Calculated properties

Sc2Te3 (Fddd), (001) surface, 12.2 Å film
functional: DFT (PBEsol)
CBM depth below vacuum: 4.41 eV

Hg₂Cd₃S₃Se₂ (100) (No. 5), 14.1 Å film
functional: DFT (r2SCAN)
CBM depth below vacuum: 5.01 eV

Zn₂MgO₃ (10-10) (No. 164), 7.8 Å film
functional: DFT-LDA
CBM depth below vacuum: 5.02 eV

Ca4PBr5 (C2/m), (010) surface, 8.3 Å film
functional: hybrid DFT (HSE06)
CBM depth below vacuum: 2.18 eV

InHBr (001) (No. 12), 17.9 Å film
functional: DFT (r2SCAN)
CBM depth below vacuum: 2.77 eV

Sr₂SeBr₂, chlorine incorporated on the bromine sublattice (Cl_Br) in a sheet, 1 in 14
functional: DFT (r2SCAN)
remark: doubtful
CBM depth below vacuum: 3.03 eV

CuCeOS (100) (No. 129), 3.8 Å film
functional: DFT (PBEsol)
CBM depth below vacuum: 3.63 eV

ordered BaS₀.₂Se₀.₈ (100) (No. 71), 6.9 Å film
functional: DFT (PBEsol)
CBM depth below vacuum: 2.46 eV

La2PbI2 (P-3m1), sheet, 3 layers
functional: r2SCAN+rVV10
CBM depth below vacuum: 4.10 eV

ordered MgSe₀.₅Te₀.₅ (110) (No. 123), 17.1 Å film
functional: mBEEF
CBM depth below vacuum: 3.96 eV

SrO₄Cl₂ (No. 68), two-dimensional crystal, 2 layers
functional: HSEsol
CBM depth below vacuum: 1.12 eV

BiSbSeTe₂ (No. 8), two-dimensional crystal, 1 layer
functional: HSE06+D3(BJ)
CBM depth below vacuum: 4.31 eV